First-principles data

The (11-20) surface of rhombohedral Ba3IrO6Sr (R-3c) (terminated by 2 Ba, with 2 O beneath, from the bulk band edges) was studied in DFT (r2SCAN), where its electron affinity equals 1.87 eV.
Within hybrid DFT (HSE06), the (0 2 1) surface of monoclinic BiGdO4 (C2/c) (terminated by half a layer of O, with O, half a layer of O and O beneath, from the bulk band edges) is found to have an electron affinity of 5.17 eV.
Within hybrid DFT (HSE06), the (0 0 1) surface of tetragonal GeO8Zr3 (I-42m) (terminated by 2 O, with ZrGe beneath, from the bulk band edges) is found to have an electron affinity of 2.91 eV.
Within hybrid DFT (HSE06), the (0 0 1) surface of tetragonal ordered Hg0.25Cd0.75Te (I-42m) (terminated by half a layer of Cd, with 2 Te beneath, from the bulk band edges) is found to have an electron affinity of 4.23 eV.
Within hybrid DFT (HSE06), the (0 0 1) surface of orthorhombic In2PbS4 (Pnma) (S-terminated, with PbS beneath, from the bulk band edges) is found to have an electron affinity of 4.23 eV.
Within DFT (r2SCAN), the (0 0 1) surface of tetragonal BaH8Mg2Os (P42/mmc) (terminated by half a layer of BaH2, with H beneath, from the bulk band edges) is found to have an electron affinity of 1.66 eV.
The (0 1 1) surface of orthorhombic CsHO5Si2 (Pnma) (terminated by half a layer of H, with O beneath, from the bulk band edges) was studied in DFT (r2SCAN), where its electron affinity equals 0.82 eV.
The (2 2 -1) surface of lithiowodginite (LiO8Ta3) (O-terminated, with O, 2 O, O, O and LiTa3 beneath, from the bulk band edges) was studied in hybrid DFT (HSE06), where its electron affinity equals 3.81 eV.
The (1 1 0) surface of orthorhombic O7STe2 (Pmn21) (O-terminated, with 2 O beneath, from the bulk band edges) was studied in hybrid DFT (HSE06), where its electron affinity equals 4.12 eV.
The (1 1 0) surface of cubic GeIrV (F-43m) (GeIrV-terminated, with GeIrV beneath, from the bulk band edges) was studied in DFT (r2SCAN), where its electron affinity equals 4.20 eV.
The (10-10) surface of BaSrZn2O2Se2 (P3m1) (ending in half a plane of Zn2O2 over SrSe, from the bulk band edges) was studied in hybrid DFT (HSE06), where its electron affinity equals 2.18 eV.
Within DFT (r2SCAN), the (110) surface of BeCN2 (I-42d) (ending in N over BeC, from the bulk band edges) is found to have an electron affinity of 2.19 eV.
Within hybrid DFT (HSE06), the (1 3 1) surface of CaTi2O4-type magnesium chromite (terminated by half a layer of O, with half a layer of MgO, half a layer of Cr2O, half a layer of MgO, half a layer of O and O beneath, from the bulk band edges) is found to have an electron affinity of 1.19 eV.
The (10-1) surface of BiSbTe3 (P21/m) (ending in Te over Te and Sb, from the bulk band edges) was studied in r2SCAN+rVV10, where its electron affinity equals 4.39 eV.
In experiments on ZnSnP2 (chalcopyrite, I-42d), the electron affinity is 4.25 eV. Within DFT (r2SCAN), the (1 0 0) surface of tetragonal ZnSnP2 (zinc tin diphosphide) (P-4m2) (terminated by half a layer of SnP, with ZnP beneath, from the bulk band edges) is found to have an electron affinity of 4.35 eV.
Within DFT (r2SCAN), the (0 0 1) surface of triclinic CuO8V3 (P-1) (terminated by half a layer of Cu, with O beneath, from the bulk band edges) is found to have an electron affinity of 6.04 eV.